Computed values

When Hf6VCrMn8 (I4/mmm, no. 139) (constrained to the Ti6VCrMn8 lattice) is calculated with PBEsol+DMFT, the largest lasting moment of a d shell in the paramagnet is 0.284 μB, the largest instantaneous moment of a d shell is 1.947 μB and the mass enhancement of the quasiparticles is 1.311.
We ran PBEsol+DMFT on TiFe4In (F-43m, no. 216) (biaxial ε∥ = +0.8%, (111) plane) and found that its largest lasting moment of a d shell in the paramagnet is 1.119 μB, its largest instantaneous moment of a d shell is 2.051 μB and its mass enhancement of the quasiparticles is 2.580.
We ran PBEsol+DMFT on CrCo5 (Cmmm, no. 65) and found that its largest lasting moment of a d shell in the paramagnet is 0.404 μB, its largest instantaneous moment of a d shell is 2.079 μB and its mass enhancement of the quasiparticles is 1.681.
We ran PBEsol+DMFT on Hf2Co6B (Fm-3m) (+1.5% biaxial strain in the (001) plane, other dimensions held) and found that its largest lasting moment of a d shell in the paramagnet is 0.267 μB, its largest instantaneous moment of a d shell is 1.428 μB and its mass enhancement of the quasiparticles is 1.565.
We ran PBEsol+DMFT on K2NbVS4 (P-6m2, no. 187) and found that its largest lasting moment of a d shell in the paramagnet is 0.220 μB and its largest instantaneous moment of a d shell is 1.883 μB.
We ran PBEsol+DMFT on MgRhNiIn (F-43m, no. 216) and found that its largest lasting moment of a d shell in the paramagnet is 0.101 μB, its largest instantaneous moment of a d shell is 1.061 μB and its mass enhancement of the quasiparticles is 1.278.
When Hf2CrMn (Fm-3m, no. 225) (under uniaxial strain of -1% in the [111] direction) is calculated with PBEsol+DMFT, the largest lasting moment of a d shell in the paramagnet is 1.831 μB, the largest instantaneous moment of a d shell is 2.559 μB and the mass enhancement of the quasiparticles is 2.620.
We ran PBEsol+DMFT on NiSnBiSb (Pm, no. 6) and found that its largest lasting moment of a d shell in the paramagnet is 0.089 μB, its largest instantaneous moment of a d shell is 0.971 μB and its mass enhancement of the quasiparticles is 1.217.